DFT results

Lu6O3N2 (C2/m), ε_biax = -1.5% in the (100) plane by DFT (r2SCAN) → distance from lutetium to the furthest atom in its first coordination sphere 2.369 Å, relative change in the (100) interplanar spacing 0.970 %
lutetium sesquioxide (Cmcm), ε_biax = -3% in the (010) plane by DFT (r2SCAN) → distance from lutetium to the furthest atom in its first coordination sphere 2.608 Å, relative change in the (010) interplanar spacing 2.162 %
YLuO3 (Pnma), +3% biaxial strain in the (100) plane by DFT (r2SCAN) → distance from lutetium to the furthest atom in its first coordination sphere 2.334 Å, relative change in the (100) interplanar spacing -1.952 %
Lu2Br5 (P21/m), -1.5% [010] uniaxial strain by r2SCAN+D3(BJ) → distance from lutetium to the furthest atom in its first coordination sphere 3.107 Å, average lateral strain 0.518 %
LuSe2 (Pmmn), -1.5% [100] uniaxial strain by DFT-PBEsol → distance from lutetium to the furthest atom in its first coordination sphere 2.978 Å, average lateral strain 0.519 %
M'-type lutetium orthotantalate, ε_biax = -2% in the (100) plane by DFT (r2SCAN) → distance from lutetium to the furthest atom in its first coordination sphere 2.446 Å, relative change in the (100) interplanar spacing 1.231 %
Lu2Mo2C3 (C2/m), ε_biax = -1.5% in the (001) plane by DFT (r2SCAN) → distance from lutetium to the furthest atom in its first coordination sphere 2.487 Å, relative change in the (001) interplanar spacing 1.098 %
LaLuCu2O5 (Cm), +3.6% uniaxial strain along [010] by DFT (r2SCAN) → distance from lutetium to the furthest atom in its first coordination sphere 2.759 Å, average lateral strain -0.994 %